DFT results

Formula & Symmetry & Case & Method & Remark & Result \\
\hline
tetragonal Pd$_5$HgAs & P4/mmm & neutral Hg-on-Pd antisite (11-fold site), 28 atoms per supercell & r²SCAN & - & max. displacement of host atoms 0.127 Å \\
tetragonal NbMoN(100) surface & P4/nmm & 12.3 Å thick & r²SCAN+SOC & doubtful: it includes the strain energy of another functional's geometry & specific surface energy 3.23 J/m2 \\